Calculated properties

* SiHCl3 on Cu(111): optB88-vdW//rev-vdW-DF2 (remark: the same calculation in rev-vdW-DF2 missed its lab check) energy of adsorption (negative = exothermic) -0.49 eV, E_f [HCl(g)/SiH4(g)/H2(g) reference] -2.99 eV
* ZnMe2 adsorbed on TiN(111), with a full layer of NH in the places of the next N, 1.08 intact molecules per nm²: r2SCAN+rVV10 (remark: not checked against measurements; an idealized termination) adsorption energy, defined as E(adsorbate/surface) − E(surface) − E(free adsorbate) -0.43 eV